First-principles data

We ran r²SCAN-D4//ωB97X-D3(BJ) on the gas-phase dissociative electron attachment e⁻ + ZnCl(StBu) → Zn(StBu) + Cl⁻ (remark: not checked against measurements) and found that its thermochemical reaction threshold ΔE(0 K) is 0.91 eV.
When the dissociation of adsorbed WCl4 into adsorbed WCl3 and Cl on W(110) is calculated with harmonic transition-state theory on optB88-vdW//rev-vdW-DF2 (remark: the same calculation in rev-vdW-DF2 missed its lab check on barriers; further bonds break past the saddle), the log10 of the rate constant of the forward reaction in s⁻¹ at 200 °C is 12.5, the log10 of the rate constant of the forward reaction in s⁻¹ at 300 °C is 12.5, the log10 of the rate constant of the forward reaction in s⁻¹ at 400 °C is 12.6 and the log10(k_rev/s⁻¹) at 300 °C, per site at unit coverages is 7.9.